Relaxed structures from a DFT study of CO adsorbed on Ir(211) precovered with 9.1 O per nm²

They can include metastable forms and reference structures, such as a clean host or a free molecule. Learned potentials proposed many of the starting structures, and made any amorphous part.

A slab (Ir72O10), relaxed in rev-vdW-DF2 with the first 36 atoms held:
82
Lattice="10.5678 0 0 -2.1136 10.3543 0 0 0 25" pbc="T T F"
Ir 9.511 0.863 6
Ir 7.397 2.589 6
Ir 5.284 4.314 6
Ir 3.17 6.04 6
Ir 1.057 7.766 6
Ir -1.057 9.492 6
Ir 3.523 0 6.788
Ir 1.409 1.726 6.788
Ir -0.705 3.451 6.788
Ir 7.75 5.177 6.788
Ir 5.636 6.903 6.788
Ir 3.523 8.629 6.788
Ir 5.988 0.863 7.575
Ir 3.875 2.589 7.575
Ir 1.761 4.314 7.575
Ir -0.352 6.04 7.575
Ir 8.102 7.766 7.575
Ir 5.988 9.492 7.575
Ir 0 0 8.363
Ir 8.454 1.726 8.363
Ir 6.341 3.451 8.363
Ir 4.227 5.177 8.363
Ir 2.114 6.903 8.363
Ir 0 8.629 8.363
Ir 2.466 0.863 9.151
Ir 0.352 2.589 9.151
Ir 8.806 4.314 9.151
Ir 6.693 6.04 9.151
Ir 4.579 7.766 9.151
Ir 2.466 9.492 9.151
Ir 7.045 0 9.938
Ir 4.932 1.726 9.938
Ir 2.818 3.451 9.938
Ir 0.705 5.177 9.938
Ir -1.409 6.903 9.938
Ir 7.045 8.629 9.938
Ir 9.51 0.842 10.717
Ir 7.395 2.595 10.691
Ir 5.269 4.308 10.725
Ir 3.162 6.021 10.745
Ir 1.046 7.758 10.739
Ir -1.079 9.475 10.745
Ir 1.391 1.712 11.511
Ir 9.848 3.432 11.515
Ir 7.748 5.171 11.496
Ir 5.63 6.879 11.486
Ir 3.509 8.608 11.493
Ir 1.384 10.347 11.48
Ir 6.007 0.883 12.22
Ir 1.767 4.322 12.237
Ir -0.352 6.037 12.246
Ir 8.096 7.768 12.242
Ir 3.902 2.584 12.251
Ir 5.977 9.523 12.257
Ir 8.449 1.718 13.045
Ir 0.039 0.041 13.112
Ir 6.323 3.434 13.073
Ir 4.256 5.221 13.114
Ir 2.162 6.971 13.126
Ir 0.035 8.668 13.11
Ir 4.577 7.899 13.827
Ir 2.506 9.492 13.829
Ir 2.525 0.863 13.873
Ir 0.339 2.584 13.881
Ir 8.742 4.264 13.888
Ir 6.678 6.015 13.88
Ir 7.092 0.077 14.608
Ir 4.986 1.765 14.585
Ir 2.833 3.423 14.675
Ir 0.668 5.135 14.677
Ir 9.104 6.858 14.682
Ir 6.971 8.625 14.667
O 3.944 4.877 15.033
O 1.819 6.556 15.027
O -0.298 8.271 15.014
O 8.179 10.006 15.025
O 3.757 0.121 15.335
O 5.762 7.202 15.34
O 1.653 1.997 15.36
O -0.508 3.708 15.37
O 7.945 5.434 15.393
O 6.369 1.23 15.887

A slab (Ir72O10), relaxed in rev-vdW-DF2 with the first 36 atoms held:
82
Lattice="10.5678 0 0 -2.1136 10.3543 0 0 0 25" pbc="T T F"
Ir 9.511 0.863 6
Ir 7.397 2.589 6
Ir 5.284 4.314 6
Ir 3.17 6.04 6
Ir 1.057 7.766 6
Ir -1.057 9.492 6
Ir 3.523 0 6.788
Ir 1.409 1.726 6.788
Ir -0.705 3.451 6.788
Ir 7.75 5.177 6.788
Ir 5.636 6.903 6.788
Ir 3.523 8.629 6.788
Ir 5.988 0.863 7.575
Ir 3.875 2.589 7.575
Ir 1.761 4.314 7.575
Ir -0.352 6.04 7.575
Ir 8.102 7.766 7.575
Ir 5.988 9.492 7.575
Ir 0 0 8.363
Ir 8.454 1.726 8.363
Ir 6.341 3.451 8.363
Ir 4.227 5.177 8.363
Ir 2.114 6.903 8.363
Ir 0 8.629 8.363
Ir 2.466 0.863 9.151
Ir 0.352 2.589 9.151
Ir 8.806 4.314 9.151
Ir 6.693 6.04 9.151
Ir 4.579 7.766 9.151
Ir 2.466 9.492 9.151
Ir 7.045 0 9.938
Ir 4.932 1.726 9.938
Ir 2.818 3.451 9.938
Ir 0.705 5.177 9.938
Ir -1.409 6.903 9.938
Ir 7.045 8.629 9.938
Ir 9.504 0.851 10.733
Ir 7.388 2.569 10.706
Ir 5.275 4.302 10.69
Ir 3.148 6.032 10.715
Ir 1.051 7.745 10.703
Ir -1.079 9.481 10.707
Ir 1.41 1.739 11.447
Ir 9.854 3.438 11.458
Ir 7.729 5.168 11.507
Ir 5.616 6.892 11.486
Ir 3.526 8.608 11.472
Ir 1.401 10.328 11.496
Ir 5.987 0.864 12.301
Ir 3.873 2.583 12.286
Ir 1.756 4.312 12.302
Ir -0.355 6.046 12.299
Ir 8.105 7.781 12.278
Ir 6.003 9.506 12.299
Ir 8.407 1.708 13.144
Ir 6.315 3.477 13.073
Ir 4.224 5.139 13.057
Ir -0.01 8.618 13.06
Ir 2.095 6.882 13.158
Ir 8.435 10.302 13.197
Ir 2.492 0.855 13.796
Ir 8.784 4.364 13.803
Ir 6.678 5.988 13.842
Ir 2.447 9.523 13.812
Ir 0.371 2.591 13.861
Ir 4.566 7.725 13.862
Ir 6.996 0.057 14.67
Ir 4.945 1.749 14.661
Ir 2.864 3.533 14.667
Ir 0.736 5.172 14.678
Ir -1.345 6.916 14.665
Ir 7.07 8.579 14.665
O 9.094 2.667 14.836
O 0.79 0.816 14.878
O 2.741 7.835 14.878
O 5.8 6.979 15.345
O 8.478 8.13 15.936
O 6.245 9.859 15.888
O 6.149 1.125 16.037
O 4.163 2.942 15.958
O 1.932 4.505 16.045
O -0.091 6.302 16.001

A slab (Ir72O10), relaxed in rev-vdW-DF2 with the first 36 atoms held:
82
Lattice="10.5678 0 0 -2.1136 10.3543 0 0 0 25" pbc="T T F"
Ir 9.511 0.863 6
Ir 7.397 2.589 6
Ir 5.284 4.314 6
Ir 3.17 6.04 6
Ir 1.057 7.766 6
Ir -1.057 9.492 6
Ir 3.523 0 6.788
Ir 1.409 1.726 6.788
Ir -0.705 3.451 6.788
Ir 7.75 5.177 6.788
Ir 5.636 6.903 6.788
Ir 3.523 8.629 6.788
Ir 5.988 0.863 7.575
Ir 3.875 2.589 7.575
Ir 1.761 4.314 7.575
Ir -0.352 6.04 7.575
Ir 8.102 7.766 7.575
Ir 5.988 9.492 7.575
Ir 0 0 8.363
Ir 8.454 1.726 8.363
Ir 6.341 3.451 8.363
Ir 4.227 5.177 8.363
Ir 2.114 6.903 8.363
Ir 0 8.629 8.363
Ir 2.466 0.863 9.151
Ir 0.352 2.589 9.151
Ir 8.806 4.314 9.151
Ir 6.693 6.04 9.151
Ir 4.579 7.766 9.151
Ir 2.466 9.492 9.151
Ir 7.045 0 9.938
Ir 4.932 1.726 9.938
Ir 2.818 3.451 9.938
Ir 0.705 5.177 9.938
Ir -1.409 6.903 9.938
Ir 7.045 8.629 9.938
Ir 9.512 0.844 10.714
Ir 7.382 2.593 10.718
Ir 3.158 6.027 10.742
Ir 1.044 7.756 10.74
Ir -1.077 9.471 10.745
Ir 5.261 4.298 10.751
Ir 1.402 1.702 11.497
Ir 9.843 3.423 11.504
Ir 7.724 5.168 11.5
Ir 5.622 6.89 11.483
Ir 3.495 8.599 11.504
Ir 1.39 10.346 11.478
Ir 6.016 0.874 12.244
Ir 1.761 4.307 12.233
Ir -0.365 6.031 12.229
Ir 8.092 7.766 12.23
Ir 3.885 2.568 12.261
Ir 5.986 9.529 12.259
Ir 0.03 0.039 13.104
Ir 8.461 1.725 13.067
Ir 6.362 3.498 13.091
Ir 4.255 5.239 13.1
Ir 2.162 6.972 13.149
Ir 0.029 8.672 13.103
Ir 0.313 2.668 13.849
Ir 8.882 4.302 13.846
Ir 4.584 7.896 13.83
Ir 2.493 9.505 13.817
Ir 2.471 0.871 13.869
Ir 6.69 6.073 13.883
Ir 0.706 5.178 14.537
Ir 7.075 0.066 14.612
Ir 2.753 3.406 14.671
Ir 9.12 6.834 14.666
Ir 6.972 8.636 14.679
Ir 4.878 1.685 14.83
O 5.986 3.212 14.969
O 3.939 4.814 14.991
O -0.317 8.273 15.007
O 8.193 10.002 15.025
O 1.847 6.585 15.077
O 3.709 0.121 15.349
O 1.533 2.01 15.361
O 7.991 5.377 15.365
O 5.766 7.229 15.372
O 6.277 0.804 16.087

A slab (Ir72O10), relaxed in rev-vdW-DF2 with the first 36 atoms held:
82
Lattice="10.5678 0 0 -2.1136 10.3543 0 0 0 25" pbc="T T F"
Ir 9.511 0.863 6
Ir 7.397 2.589 6
Ir 5.284 4.314 6
Ir 3.17 6.04 6
Ir 1.057 7.766 6
Ir -1.057 9.492 6
Ir 3.523 0 6.788
Ir 1.409 1.726 6.788
Ir -0.705 3.451 6.788
Ir 7.75 5.177 6.788
Ir 5.636 6.903 6.788
Ir 3.523 8.629 6.788
Ir 5.988 0.863 7.575
Ir 3.875 2.589 7.575
Ir 1.761 4.314 7.575
Ir -0.352 6.04 7.575
Ir 8.102 7.766 7.575
Ir 5.988 9.492 7.575
Ir 0 0 8.363
Ir 8.454 1.726 8.363
Ir 6.341 3.451 8.363
Ir 4.227 5.177 8.363
Ir 2.114 6.903 8.363
Ir 0 8.629 8.363
Ir 2.466 0.863 9.151
Ir 0.352 2.589 9.151
Ir 8.806 4.314 9.151
Ir 6.693 6.04 9.151
Ir 4.579 7.766 9.151
Ir 2.466 9.492 9.151
Ir 7.045 0 9.938
Ir 4.932 1.726 9.938
Ir 2.818 3.451 9.938
Ir 0.705 5.177 9.938
Ir -1.409 6.903 9.938
Ir 7.045 8.629 9.938
Ir 9.5 0.84 10.742
Ir 7.395 2.572 10.7
Ir 5.272 4.315 10.687
Ir 3.16 6.026 10.722
Ir 1.036 7.751 10.735
Ir -1.065 9.482 10.694
Ir 9.858 3.445 11.436
Ir 3.52 8.615 11.447
Ir 1.387 1.722 11.478
Ir 7.74 5.151 11.493
Ir 5.622 6.899 11.455
Ir 1.41 10.347 11.474
Ir 5.993 0.873 12.295
Ir 3.879 2.598 12.282
Ir 1.77 4.325 12.303
Ir -0.359 6.054 12.299
Ir 8.091 7.741 12.3
Ir 5.99 9.481 12.305
Ir 6.336 3.435 13.051
Ir 4.211 5.132 13.139
Ir -0.013 8.619 13.149
Ir 8.443 1.701 13.154
Ir 2.058 6.896 13.152
Ir 8.428 10.342 13.158
Ir 2.519 0.91 13.805
Ir 0.333 2.617 13.793
Ir 8.765 4.3 13.812
Ir 6.705 6.011 13.793
Ir 2.505 9.513 13.788
Ir 4.57 7.754 13.895
Ir 4.92 1.738 14.648
O -0.749 9.86 14.623
Ir 2.765 3.403 14.664
Ir 0.673 5.182 14.672
Ir 9.127 6.799 14.669
Ir 6.976 8.64 14.675
Ir 4.967 10.336 14.666
O 9.156 2.595 14.884
O 4.989 5.963 14.858
O 2.737 7.804 14.867
O 6.226 1.182 15.933
O 8.251 7.948 15.95
O 4.079 2.853 15.978
O 1.931 4.507 15.989
O -0.215 6.22 16.041
O 6.103 9.649 16.076

A slab (CIr72O11), relaxed in rev-vdW-DF2 with the first 36 atoms held:
84
Lattice="10.5678 0 0 -2.1136 10.3543 0 0 0 25" pbc="T T F"
Ir 9.511 0.863 6
Ir 7.397 2.589 6
Ir 5.284 4.314 6
Ir 3.17 6.04 6
Ir 1.057 7.766 6
Ir -1.057 9.492 6
Ir 3.523 0 6.788
Ir 1.409 1.726 6.788
Ir -0.705 3.451 6.788
Ir 7.75 5.177 6.788
Ir 5.636 6.903 6.788
Ir 3.523 8.629 6.788
Ir 5.988 0.863 7.575
Ir 3.875 2.589 7.575
Ir 1.761 4.314 7.575
Ir -0.352 6.04 7.575
Ir 8.102 7.766 7.575
Ir 5.988 9.492 7.575
Ir 0 0 8.363
Ir 8.454 1.726 8.363
Ir 6.341 3.451 8.363
Ir 4.227 5.177 8.363
Ir 2.114 6.903 8.363
Ir 0 8.629 8.363
Ir 2.466 0.863 9.151
Ir 0.352 2.589 9.151
Ir 8.806 4.314 9.151
Ir 6.693 6.04 9.151
Ir 4.579 7.766 9.151
Ir 2.466 9.492 9.151
Ir 7.045 0 9.938
Ir 4.932 1.726 9.938
Ir 2.818 3.451 9.938
Ir 0.705 5.177 9.938
Ir -1.409 6.903 9.938
Ir 7.045 8.629 9.938
Ir 9.498 0.848 10.698
Ir 7.403 2.573 10.719
Ir 5.268 4.305 10.707
Ir 3.168 6.038 10.703
Ir 1.05 7.755 10.712
Ir -1.072 9.484 10.728
Ir 5.635 6.893 11.438
Ir 1.406 10.349 11.443
Ir 1.395 1.721 11.472
Ir 9.847 3.446 11.48
Ir 7.744 5.149 11.509
Ir 3.516 8.623 11.471
Ir 5.988 0.852 12.302
Ir 3.871 2.596 12.287
Ir 1.767 4.329 12.295
Ir -0.354 6.048 12.288
Ir 8.11 7.768 12.294
Ir 5.963 9.46 12.309
Ir 6.347 3.421 13.041
Ir 8.418 1.722 13.143
Ir 4.231 5.124 13.135
Ir 2.057 6.849 13.123
Ir -0.048 8.627 13.149
Ir 8.443 10.329 13.138
Ir 2.5 0.881 13.78
Ir 0.406 2.637 13.799
Ir 6.691 6.064 13.773
Ir 4.59 7.745 13.884
Ir 2.464 9.524 13.898
Ir 8.728 4.283 13.994
O 9.813 1.219 14.6
Ir 5.011 1.795 14.663
Ir 2.811 3.384 14.655
Ir 0.642 5.171 14.655
Ir 9.144 6.889 14.655
Ir 7.008 8.626 14.685
Ir 4.919 10.346 14.69
O 2.783 7.743 14.807
O 4.985 5.963 14.865
O 0.646 9.547 14.868
C 8.366 3.807 15.759
O 1.96 4.543 15.935
O 6.242 1.168 16.008
O 4.099 2.876 15.986
O -0.149 6.299 15.995
O 8.296 8.021 15.979
O 6.068 9.605 16.063
O 8.146 3.533 16.852

A slab (CIr72O11), relaxed in rev-vdW-DF2 with the first 36 atoms held:
84
Lattice="10.5678 0 0 -2.1136 10.3543 0 0 0 25" pbc="T T F"
Ir 9.511 0.863 6
Ir 7.397 2.589 6
Ir 5.284 4.314 6
Ir 3.17 6.04 6
Ir 1.057 7.766 6
Ir -1.057 9.492 6
Ir 3.523 0 6.788
Ir 1.409 1.726 6.788
Ir -0.705 3.451 6.788
Ir 7.75 5.177 6.788
Ir 5.636 6.903 6.788
Ir 3.523 8.629 6.788
Ir 5.988 0.863 7.575
Ir 3.875 2.589 7.575
Ir 1.761 4.314 7.575
Ir -0.352 6.04 7.575
Ir 8.102 7.766 7.575
Ir 5.988 9.492 7.575
Ir 0 0 8.363
Ir 8.454 1.726 8.363
Ir 6.341 3.451 8.363
Ir 4.227 5.177 8.363
Ir 2.114 6.903 8.363
Ir 0 8.629 8.363
Ir 2.466 0.863 9.151
Ir 0.352 2.589 9.151
Ir 8.806 4.314 9.151
Ir 6.693 6.04 9.151
Ir 4.579 7.766 9.151
Ir 2.466 9.492 9.151
Ir 7.045 0 9.938
Ir 4.932 1.726 9.938
Ir 2.818 3.451 9.938
Ir 0.705 5.177 9.938
Ir -1.409 6.903 9.938
Ir 7.045 8.629 9.938
Ir 9.501 0.851 10.705
Ir 7.405 2.572 10.73
Ir 5.27 4.306 10.71
Ir 3.177 6.029 10.69
Ir 1.04 7.765 10.7
Ir -1.075 9.478 10.732
Ir 1.405 1.709 11.476
Ir -0.703 3.461 11.473
Ir 7.732 5.152 11.513
Ir 5.619 6.899 11.463
Ir 3.51 8.614 11.505
Ir 1.416 10.34 11.463
Ir 6.012 0.865 12.274
Ir 3.868 2.594 12.293
Ir 1.761 4.33 12.277
Ir -0.35 6.043 12.28
Ir 8.098 7.762 12.296
Ir 5.975 9.485 12.289
Ir 2.081 6.869 13.04
Ir 6.339 3.42 13.052
Ir 4.212 5.153 13.144
Ir 8.403 1.709 13.188
Ir -0.029 8.617 13.156
Ir 8.443 10.327 13.15
Ir 2.515 0.869 13.791
Ir 0.405 2.654 13.796
Ir 6.671 6.059 13.783
Ir 4.527 7.724 13.888
Ir 2.416 9.413 13.879
Ir 8.749 4.291 13.976
O 9.822 1.245 14.605
Ir 0.709 5.222 14.644
Ir 6.96 0.004 14.655
Ir 4.971 1.835 14.668
Ir 2.809 3.389 14.655
Ir 9.135 6.899 14.651
Ir 7.1 8.564 14.662
O 4.966 5.955 14.895
O 0.617 9.534 14.9
O 3.616 8.768 15.374
C 8.404 3.806 15.747
O 1.988 4.574 15.94
O 6.273 9.798 15.864
O 6.258 1.274 15.963
O 4.042 2.862 16.027
O -0.092 6.357 15.955
O 8.236 7.887 16.061
O 8.198 3.529 16.841

A slab (CIr72O11), relaxed in rev-vdW-DF2 with the first 36 atoms held:
84
Lattice="10.5678 0 0 -2.1136 10.3543 0 0 0 25" pbc="T T F"
Ir 9.511 0.863 6
Ir 7.397 2.589 6
Ir 5.284 4.314 6
Ir 3.17 6.04 6
Ir 1.057 7.766 6
Ir -1.057 9.492 6
Ir 3.523 0 6.788
Ir 1.409 1.726 6.788
Ir -0.705 3.451 6.788
Ir 7.75 5.177 6.788
Ir 5.636 6.903 6.788
Ir 3.523 8.629 6.788
Ir 5.988 0.863 7.575
Ir 3.875 2.589 7.575
Ir 1.761 4.314 7.575
Ir -0.352 6.04 7.575
Ir 8.102 7.766 7.575
Ir 5.988 9.492 7.575
Ir 0 0 8.363
Ir 8.454 1.726 8.363
Ir 6.341 3.451 8.363
Ir 4.227 5.177 8.363
Ir 2.114 6.903 8.363
Ir 0 8.629 8.363
Ir 2.466 0.863 9.151
Ir 0.352 2.589 9.151
Ir 8.806 4.314 9.151
Ir 6.693 6.04 9.151
Ir 4.579 7.766 9.151
Ir 2.466 9.492 9.151
Ir 7.045 0 9.938
Ir 4.932 1.726 9.938
Ir 2.818 3.451 9.938
Ir 0.705 5.177 9.938
Ir -1.409 6.903 9.938
Ir 7.045 8.629 9.938
Ir 9.497 0.852 10.695
Ir 7.394 2.581 10.699
Ir 5.267 4.306 10.72
Ir 3.161 6.026 10.723
Ir 1.047 7.756 10.709
Ir -1.059 9.471 10.706
Ir 5.65 6.906 11.436
Ir 3.505 0.002 11.483
Ir 1.385 1.716 11.478
Ir 9.848 3.436 11.514
Ir 7.749 5.142 11.507
Ir 3.521 8.623 11.471
Ir 5.977 0.848 12.307
Ir 3.871 2.604 12.286
Ir 1.768 4.333 12.285
Ir -0.342 6.044 12.293
Ir 8.111 7.749 12.289
Ir 5.983 9.471 12.299
Ir 6.344 3.421 13.045
Ir 8.416 10.346 13.047
Ir 8.466 1.712 13.061
Ir 2.082 6.853 13.146
Ir -0.051 8.605 13.138
Ir 4.216 5.119 13.19
Ir 0.327 2.542 13.816
Ir 6.694 6.064 13.765
Ir 2.435 0.884 13.863
Ir 4.626 7.775 13.889
Ir 2.492 9.545 13.88
Ir 8.754 4.241 13.978
Ir 7.134 0.096 14.674
Ir 5.061 1.784 14.673
Ir 2.806 3.439 14.667
Ir 0.657 5.197 14.663
Ir 9.141 6.876 14.654
Ir 7.093 8.726 14.666
O 2.828 7.788 14.815
O 0.686 9.497 14.836
O 5.001 5.997 14.881
O 1.47 1.901 15.36
C 8.372 3.81 15.754
O 4.235 2.965 15.92
O 2.057 4.739 15.895
O 6.289 1.181 16.033
O -0.19 6.295 16.015
O 8.337 8.062 15.963
O 6.27 9.832 16.012
O 8.146 3.555 16.85

A slab (CIr72O11), relaxed in rev-vdW-DF2 with the first 36 atoms held:
84
Lattice="10.5678 0 0 -2.1136 10.3543 0 0 0 25" pbc="T T F"
Ir 9.511 0.863 6
Ir 7.397 2.589 6
Ir 5.284 4.314 6
Ir 3.17 6.04 6
Ir 1.057 7.766 6
Ir -1.057 9.492 6
Ir 3.523 0 6.788
Ir 1.409 1.726 6.788
Ir -0.705 3.451 6.788
Ir 7.75 5.177 6.788
Ir 5.636 6.903 6.788
Ir 3.523 8.629 6.788
Ir 5.988 0.863 7.575
Ir 3.875 2.589 7.575
Ir 1.761 4.314 7.575
Ir -0.352 6.04 7.575
Ir 8.102 7.766 7.575
Ir 5.988 9.492 7.575
Ir 0 0 8.363
Ir 8.454 1.726 8.363
Ir 6.341 3.451 8.363
Ir 4.227 5.177 8.363
Ir 2.114 6.903 8.363
Ir 0 8.629 8.363
Ir 2.466 0.863 9.151
Ir 0.352 2.589 9.151
Ir 8.806 4.314 9.151
Ir 6.693 6.04 9.151
Ir 4.579 7.766 9.151
Ir 2.466 9.492 9.151
Ir 7.045 0 9.938
Ir 4.932 1.726 9.938
Ir 2.818 3.451 9.938
Ir 0.705 5.177 9.938
Ir -1.409 6.903 9.938
Ir 7.045 8.629 9.938
Ir 9.51 0.84 10.714
Ir 7.403 2.588 10.679
Ir 5.27 4.314 10.709
Ir 3.157 6.023 10.738
Ir 1.035 7.766 10.709
Ir -1.061 9.467 10.727
Ir 5.647 6.905 11.418
Ir 3.498 0.001 11.502
Ir 1.392 1.714 11.472
Ir 9.853 3.421 11.506
Ir 7.735 5.137 11.505
Ir 3.523 8.614 11.475
Ir 5.991 0.867 12.271
Ir 3.884 2.611 12.299
Ir 1.758 4.334 12.273
Ir -0.372 6.007 12.282
Ir 8.099 7.726 12.291
Ir 5.989 9.487 12.29
Ir 6.34 3.421 13.03
Ir 8.471 1.707 13.059
Ir 2.119 6.881 13.136
Ir 8.363 10.35 13.125
Ir 4.194 5.17 13.175
Ir -0.007 8.516 13.192
Ir 0.312 2.57 13.841
Ir 6.646 6.016 13.773
Ir 4.607 7.744 13.783
Ir 2.561 9.561 13.823
Ir 2.564 1.005 13.93
Ir 8.734 4.215 13.976
O -0.772 9.868 14.493
Ir 5.038 1.706 14.645
O 1.446 8.124 14.641
Ir 2.777 3.549 14.657
Ir 0.63 5.209 14.656
Ir 9.059 6.806 14.682
Ir 7.034 8.604 14.667
Ir 4.966 10.342 14.66
O 4.907 6.041 14.903
O 1.513 2.013 15.376
C 8.348 3.741 15.74
O 4.267 2.99 15.818
O 2.064 4.824 15.9
O 6.269 1.146 16.003
O -0.288 6.193 16.047
O 8.119 7.817 16.043
O 6.184 9.73 15.999
O 8.122 3.465 16.831

A slab (CIr72O11), relaxed in rev-vdW-DF2 with the first 36 atoms held:
84
Lattice="10.5678 0 0 -2.1136 10.3543 0 0 0 25" pbc="T T F"
Ir 9.511 0.863 6
Ir 7.397 2.589 6
Ir 5.284 4.314 6
Ir 3.17 6.04 6
Ir 1.057 7.766 6
Ir -1.057 9.492 6
Ir 3.523 0 6.788
Ir 1.409 1.726 6.788
Ir -0.705 3.451 6.788
Ir 7.75 5.177 6.788
Ir 5.636 6.903 6.788
Ir 3.523 8.629 6.788
Ir 5.988 0.863 7.575
Ir 3.875 2.589 7.575
Ir 1.761 4.314 7.575
Ir -0.352 6.04 7.575
Ir 8.102 7.766 7.575
Ir 5.988 9.492 7.575
Ir 0 0 8.363
Ir 8.454 1.726 8.363
Ir 6.341 3.451 8.363
Ir 4.227 5.177 8.363
Ir 2.114 6.903 8.363
Ir 0 8.629 8.363
Ir 2.466 0.863 9.151
Ir 0.352 2.589 9.151
Ir 8.806 4.314 9.151
Ir 6.693 6.04 9.151
Ir 4.579 7.766 9.151
Ir 2.466 9.492 9.151
Ir 7.045 0 9.938
Ir 4.932 1.726 9.938
Ir 2.818 3.451 9.938
Ir 0.705 5.177 9.938
Ir -1.409 6.903 9.938
Ir 7.045 8.629 9.938
Ir 9.509 0.845 10.696
Ir 7.386 2.593 10.697
Ir 5.273 4.304 10.724
Ir 3.148 6.035 10.72
Ir 1.051 7.756 10.686
Ir -1.068 9.471 10.736
Ir 7.746 5.19 11.439
Ir 5.629 6.892 11.449
Ir 1.411 1.709 11.47
Ir 9.857 3.422 11.494
Ir 3.495 8.629 11.525
Ir 1.388 10.342 11.499
Ir 6.004 0.883 12.296
Ir 3.891 2.592 12.255
Ir 1.767 4.327 12.317
Ir -0.377 6.017 12.272
Ir 8.092 7.753 12.304
Ir 5.985 9.499 12.282
Ir 8.461 1.712 13.043
Ir 4.189 5.183 13.128
Ir 2.115 6.841 13.101
Ir -0.075 8.589 13.12
Ir 8.443 10.343 13.14
Ir 6.303 3.412 13.161
Ir 0.348 2.631 13.833
Ir 8.77 4.276 13.777
Ir 4.617 7.812 13.799
Ir 2.42 0.834 13.875
Ir 6.681 6.018 13.875
Ir 2.592 9.595 13.943
O 1.371 8.095 14.492
Ir 5.062 10.353 14.646
Ir 4.868 1.799 14.655
Ir 2.79 3.545 14.695
Ir 0.655 5.1 14.658
Ir 9.097 6.891 14.681
Ir 7.091 8.618 14.678
O 0.588 0.922 14.886
O 7.077 4.237 14.877
O 4.85 6.11 14.857
O 3.675 0.243 15.388
O 6.384 1.298 15.799
O 4.191 3.074 15.929
O -0.194 6.221 15.967
O 6.284 9.801 16.002
C 2.179 4.892 16.056
O 8.215 7.895 16.073
O 2.475 5.368 17.078

A slab (Ir72O10), relaxed in rev-vdW-DF2 with the first 36 atoms held:
82
Lattice="10.5678 0 0 -2.1136 10.3543 0 0 0 25" pbc="T T F"
Ir 9.511 0.863 6
Ir 7.397 2.589 6
Ir 5.284 4.314 6
Ir 3.17 6.04 6
Ir 1.057 7.766 6
Ir -1.057 9.492 6
Ir 3.523 0 6.788
Ir 1.409 1.726 6.788
Ir -0.705 3.451 6.788
Ir 7.75 5.177 6.788
Ir 5.636 6.903 6.788
Ir 3.523 8.629 6.788
Ir 5.988 0.863 7.575
Ir 3.875 2.589 7.575
Ir 1.761 4.314 7.575
Ir -0.352 6.04 7.575
Ir 8.102 7.766 7.575
Ir 5.988 9.492 7.575
Ir 0 0 8.363
Ir 8.454 1.726 8.363
Ir 6.341 3.451 8.363
Ir 4.227 5.177 8.363
Ir 2.114 6.903 8.363
Ir 0 8.629 8.363
Ir 2.466 0.863 9.151
Ir 0.352 2.589 9.151
Ir 8.806 4.314 9.151
Ir 6.693 6.04 9.151
Ir 4.579 7.766 9.151
Ir 2.466 9.492 9.151
Ir 7.045 0 9.938
Ir 4.932 1.726 9.938
Ir 2.818 3.451 9.938
Ir 0.705 5.177 9.938
Ir -1.409 6.903 9.938
Ir 7.045 8.629 9.938
Ir 9.503 0.852 10.707
Ir 7.4 2.57 10.727
Ir 5.264 4.309 10.706
Ir 3.175 6.029 10.69
Ir 1.028 7.756 10.707
Ir -1.077 9.476 10.736
Ir 1.41 1.706 11.475
Ir -0.7 3.456 11.457
Ir 7.721 5.161 11.476
Ir 5.614 6.902 11.468
Ir 3.51 8.615 11.503
Ir 1.419 10.34 11.463
Ir 6.018 0.87 12.276
Ir 3.869 2.595 12.292
Ir 1.769 4.33 12.282
Ir -0.347 6.046 12.289
Ir 8.098 7.77 12.299
Ir 5.978 9.487 12.294
Ir 2.084 6.873 13.042
Ir 6.364 3.424 13.077
Ir 4.212 5.154 13.143
Ir 8.402 1.733 13.215
Ir -0.023 8.626 13.156
Ir 8.436 10.339 13.153
Ir 2.518 0.865 13.792
Ir 0.389 2.652 13.791
Ir 8.783 4.344 13.78
Ir 6.693 6.019 13.796
Ir 4.526 7.734 13.88
Ir 2.418 9.416 13.887
O 9.813 1.258 14.624
Ir 0.692 5.174 14.65
Ir 6.95 0.022 14.657
Ir 4.977 1.854 14.671
Ir 2.798 3.391 14.656
Ir 9.106 6.863 14.659
Ir 7.11 8.552 14.655
O 4.984 5.969 14.883
O 0.618 9.532 14.908
O 3.619 8.776 15.377
O 6.272 9.795 15.843
O 6.263 1.29 15.971
O 4.026 2.856 16.031
O 1.953 4.545 15.962
O -0.121 6.31 15.953
O 8.228 7.861 16.069
